Calculated properties

Task: estimate the ωB97X-D3(BJ) result for gaseous IrH(CO)2⁻ (doublet, anion of: dicarbonylhydridoiridium).
Answer: zero-point vibrational energy 0.602 eV, lowest vibrational frequency in the harmonic approximation 84 cm^-1 and ω_max (harmonic) 2018 cm^-1

Q: What does ωB97M-V//r²SCAN+rVV10 give for the reaction O-H* + Ru(EtCp)(dmpd) → O-Ru(EtCp)* + Hdmpd (Ru(EtCp)(dmpd) = (2,4-dimethylpentadienyl)(ethylcyclopentadienyl)ruthenium) on OH-terminated amorphous Al2O3 (7.2 OH nm⁻²) (1.11 nm² surface unit cell) (remark: r2SCAN+rVV10 missed its lab check on barriers; crowded by its periodic images; one patch of a glass that a learned potential made; the slab has a lower form)?
A: The activation barrier from the adsorbed state is 1.36 eV and the transition-state energy referenced to the reactants at infinite separation is 0.03 eV.

Q: What does transition-state theory on optB88-vdW//r²SCAN+rVV10 give for the reaction O-H* + Ru(tmm)(CO)3 → O-Ru(CO)3(tmm·H)* (Ru(tmm)(CO)3 = tricarbonyl(trimethylenemethane)ruthenium) at a full inhibitor layer of tris(dimethylamino)(methyl)silane (bound by SiMe(NMe2)3 + H* → SiC5H15N2* + C2H7N; 1.4 per nm²) on OH-terminated amorphous SiO2 (4.1 OH nm⁻²) (A = 1.45 nm², P = 10 Pa) (remark: not checked against measurements; from a constrained structure, not a true saddle; one patch of a glass that a learned potential made; the slab has a lower form; with estimated vibrations)?
A: The E_a(from adsorbed state, 250 °C) in the Arrhenius rate law is 1.32 eV, the log10 k_fwd (k_fwd in s⁻¹, adsorbed reactant) at 250 °C is -0.8, the log10 of the reverse rate constant in s⁻¹ at 250 °C is 3.7 and the log10(forward TOF / s⁻¹) at 250 °C, without the back reaction is -7.1.

Task: estimate the r²SCAN+rVV10//rev-vdW-DF2 result for HI adsorbed on (110)-oriented, Al/Ni-terminated NiAl after prior adsorption of 4.3 I atoms per nm² (0.94 nm² surface supercell) (remark: the same calculation in rev-vdW-DF2 missed its lab check on clean surfaces; an adsorbed state may be short-lived; it binds differently on the clean surface).
Answer: adsorption energy relative to that on the clean surface (positive = destabilized) 0.10 eV

Task: estimate the HSE06 on r²SCAN+rVV10 geometries result for scandium-doped bulk AlN in the graphite-like hexagonal phase (sheets held planar, 41.7% total doping on a cation basis, alternating doped and undoped sheets) (fully relaxed Al28Sc20N48 supercell) (remark: not checked against measurements).
Answer: valence-band-edge shift from the wurtzite phase, referenced to the anions 1.36 eV and conduction band minimum relative to that of the wurtzite phase, anion-aligned -0.01 eV

Q: What does ωB97X-D3(BJ) give for the transition state of the gas-phase protolysis SiBr4 + HCOOH → SiBr3OCHO + HBr (singlet path)?
A: The forming H–Br bond length is 1.77 Å and the H–Br Mayer bond order (forming bond) is 0.47.

Q: What does CCSD(T)//ωB97X-D3(BJ) give for the gas-phase dissociative ionization e⁻ + WCpH → WH⁺ + Cp + 2 e⁻ (remark: not checked against measurements)?
A: The reaction threshold energy from thermochemistry at 0 K is 12.13 eV.

Task: estimate the PBEsol on HSE06 geometries result for the mean line of the regular O atoms inside the amorphous Al2O3 in a stack of amorphous InGa3Zn2O8 capped with amorphous Al2O3 (remark: one small model of the interface).
Answer: spread (standard deviation) of initial-state 1s core-level shifts among oxygen atoms 0.45 eV